(10-14) facet of NiCl₂, ligand transfer Cl* + Ga(CH3)3 → CH3* + GaCl(CH3)2, which hands CH3 to a top Ni atom (originally bonded to 5 Cl), 1.44 nm² cell | rev-vdW-DF2//r²SCAN+rVV10 (remark: not checked against measurements; its electronic state is in doubt; the product has a lower form) | reaction energy ΔE = E(separated products) − E(separated reactants): 0.34 eV | desorption energy of the gaseous reaction product: 0.18 eV
silicon (110) passivated with hydrogen except at the sites involved, reaction BH2* + H* → BH* + H2(g) (elimination from an adsorbed fragment; the group's H leaves with the other site's H) at two bonded surface atoms (Ge-BH2 and Ge-H), 1.25 nm² cell | r²SCAN+rVV10 (remark: not checked against measurements) | E(separated products) − E(initial state): 1.57 eV
the reaction SiH3CH3* → CH3* + SiH3* on Si-terminated TaSi2(10-12) precovered with 7.9 Br per nm², 1.53 nm² cell | rev-vdW-DF2 (remark: not checked against measurements; the surface itself rearranges; an adsorbed state may be short-lived; the layer has a lower arrangement that the search missed; may include a further rebuilding of the surface) | ΔE_rxn (species adsorbed separately): 1.68 eV
surface reaction CF₂C(O)CHC(CF₃)O* → CF₃C(O)CHC(CF)O* + F* over θ-CuAl₂(101) (Al/Cu termination) | rev-vdW-DF2 (remark: not checked against measurements) | ΔE_rxn (species adsorbed separately): -2.23 eV
bare AlN(10-10), etch step (*F)(*NH)AlF2 → the surface without it + AlF3(g) (AlF3 leaving; once the site has reacted with 3 HF), 0.93 nm² cell | RPBE//r²SCAN+rVV10 (remark: not checked against measurements; the initial surface has a lower form) | net energy change of the reaction ending in isolated products: 1.79 eV
elementary step CH₂C(CH)N* → CH₂CN* + CH* over Al/Cu-terminated η2-CuAl(001) with lattice axes ordered b < c < a | RPBE//rev-vdW-DF2 (remark: not checked against measurements; the surface itself rearranges) | ΔE_rxn (species adsorbed separately): -0.31 eV
bare α-Al₂O₃(1-102) slab, etch step *OH + *OH → *O + H2O(g) (H2O forming from OH and a neighbouring OH; once the site has reacted with 2 HF), 1.22 nm² cell | rev-vdW-DF2//r²SCAN+rVV10 (remark: not checked against measurements; other bonds change too; the initial surface may have a lower form) | reaction energy (to the separated products, at the best site found): 2.18 eV
ZnSnO₃ with an amorphous structure, reaction Zn-O + HF → Zn-F + H-O of one molecule with one Zn-O bond, at one 1.99 Å bond picked as typical, with the attacked Zn bonded to 4 O, and the leaving O to 4 Zn at angles of 90°, 109° and 113° to the bond | PBE0-D3(BJ) on r²SCAN+rVV10 geometries (remark: the same calculation in r2SCAN+rVV10 missed its lab check on reaction energies; a learned potential made the glass; other bonds change too; the search is unsure in glasses with a metal; the molecule falls apart with no barrier) | overall reaction energy from the free gas molecule and guest-free glass to the product (negative if downhill): 0.13 eV
reaction WO2Cl2* + Si* → WO2Cl* + SiCl* on Si-terminated tetragonal WSi2(112) precovered with 12.9 O per nm², 1.24 nm² cell | optB88-vdW//rev-vdW-DF2 (remark: this method puts whole depositions too far uphill; the surface itself rearranges; an adsorbed state may be short-lived; it may split as it lands; the layer rearranges into a higher form than its reference, and a lower one may exist; may include a further rebuilding of the surface) | ΔE_rxn (species adsorbed separately): -0.30 eV
amorphous AlOF, ligand transfer F* + Ga(CH3)3 → CH3* + GaF(CH3)2, which hands CH3 to a top Al atom (originally bonded to 4 F and 2 O), 1.39 nm² cell | RPBE//r²SCAN+rVV10 (remark: not checked against measurements; one site of one small amorphous model; the ligand ends on another atom; the starting site has a lower form) | energy of the separated products relative to the most strongly bound state found: 1.62 eV
CH₂CCHC* dissociation into CH₂C* and CHC* on C-precovered Ir(111) (3.9 C/nm²), 1.03 nm² cell | optB88-vdW//rev-vdW-DF2 (remark: not checked against measurements; the layer rearranges into a higher form than its reference, and a lower one may exist; the search may have missed a lower arrangement of the layer) | ΔE_rxn (species adsorbed separately): 0.62 eV
amorphous SiO₂ with a surface OH density of 4.1 nm⁻², reaction O-H* + O-BF2* → (O)2BF* + HF (later ligand exchange; following O-H* + BF3 → O-BF2* + HF; the grafted B is bonded to one O and one OH of the surface), 1.45 nm² cell | HSE06-D3(BJ)//r²SCAN+rVV10 with a ωB97M-V cluster correction (remark: not checked against measurements; one patch of a glass that a learned potential made) | E(separated products) − E(initial state): 0.79 eV | ΔE_rxn to the adsorbed products, prior to product desorption: 0.47 eV | ΔE for desorption of the volatile product: 0.32 eV
the reaction Al(CH3CH(CH2)CH3)(acac)* → Al(acac)* + CH3CH(CH2)CH3* on Al/Ru-terminated RuAl(110), acac: acetylacetonate | rev-vdW-DF2 (remark: this method puts whole depositions too far uphill) | ΔE_rxn (species adsorbed separately): 0.21 eV
the reaction CH3CHCH2* → CH3CHCH* + H* on Si-terminated Mo5Si3(110) | r²SCAN+rVV10//rev-vdW-DF2 (remark: not checked against measurements) | ΔE_rxn (species adsorbed separately): 0.14 eV
transfer of one H atom from adsorbed cyclo[CH₂CH₂CHCHCH] to the Al-terminated (10-11) face of Ni₂Al₃ to leave adsorbed CpH | r²SCAN+rVV10//rev-vdW-DF2 (remark: not checked against measurements) | ΔE_rxn (species adsorbed separately): -0.05 eV
CH₂CHNCCH₂* → CH₂CNCCH₂* + H* on Co/Si-terminated CoSi₂(110) | RPBE//rev-vdW-DF2 (remark: not checked against measurements; the surface itself rearranges) | ΔE_rxn (species adsorbed separately): 0.26 eV